DFT results

r2SCAN+rVV10 predicts that a (0001)-oriented surface of InBi$_{3}$Te$_{6}$ (R3m) (remark: from the mean of two unlike faces) has an electron affinity χ from a semilocal functional of 5.00 eV and a semi-local DFT ionization potential (IP) of 5.29 eV.
DFT (r2SCAN) gives a (001)-oriented surface of SrGeO$_{3}$ (P2$_{1}$2$_{1}$2$_{1}$) an electron affinity χ from a semilocal functional of 1.98 eV and a semi-local DFT ionization potential (IP) of 6.28 eV.